1. (1 1 0)-oriented orthorhombic WGeSi surface in #63, 12.1 Å film: PBE theoretical band gap 0.00 eV
2. Ta2MoCo in Fm-3m, (110) surface, 6.6 Å film: PBEsol magnetization M 0.06 Bohr magnetons per atom
3. α-NaH2N in Fddd, neutral Na interstitial, 32-atom cell: AM05 theoretical largest energy gap near the Fermi level 1.700 eV, theoretical gap between the highest occupied and lowest unoccupied levels 0.000 eV
4. rhombohedral BAlSb2 in #160, Zn at the B position, 1 in 7: PBE DOS near E_F (about ±0.4 eV) 0.126 states/eV per atom
5. InGa3SbP3 in R3m: LDA volume 22.8 Å³/atom
6. (10-10)-oriented hexagonal WN surface in #186, 10.0 Å film: MACE-MPA-0 (machine-learned potential) specific surface energy 1.82 J/m2
7. Au: LDA DOS near E_F (about ±0.2 eV) 0.299 states/eV per atom, avg. Fermi velocity v_F 13.03 10⁵ m/s
8. monoclinic In2Al3As2Sb3 in #8, neutral Al-on-In antisite (next to 1 As and 3 Sb), 30-atom cell: r2SCAN mean outward relaxation of the nearest neighbours around the defect -0.131 Å, largest host-atom relaxation distance 0.134 Å
9. (0 1 0)-oriented monoclinic Al4P3As surface in #8, 3.9 Å film: PBE EA 3.77 eV
10. monoclinic Li4CuFeCl8 in #12, Zn at the Li position (site 2 of 2), 1 in 8: HSE06 total spin moment m_s of the cell 9 Bohr magnetons, highest spin moment of any atom 3.545 Bohr magnetons
11. trigonal GaAlN2 in #156, neutral vacancy on the Al sublattice, 36-atom cell, from the pure elements: PET-OMat-S (machine-learned potential) formation energy E_f 9.21 eV
12. (0 0 1)-oriented orthorhombic PdSi surface, 6.1 Å film: PBEsol specific surface energy 1.79 J/m2
13. trigonal HfMoCN in #156, neutral vacancy on the Hf sublattice, 36-atom cell, from the pure elements: SevenNet-l3i5 (machine-learned potential) formation energy E_f 2.26 eV
14. monoclinic SnGeS2Se2 in #6, two-dimensional crystal, 1 layer: PBE+D3(BJ) mean distance to the closest neighbouring atom 2.522 Å, vertical distance between the top and bottom atoms 3.032 Å, a-axis length 3.630 Å, b-axis lattice constant 6.292 Å
15. tetragonal InAlP2 in #115, Cd at the Al position, 1 in 8: PBEsol ΔE_sub 1.74 eV
16. monoclinic Ag3Cu3Sn2 in #6: r2SCAN formation enthalpy 0.08 eV atom⁻¹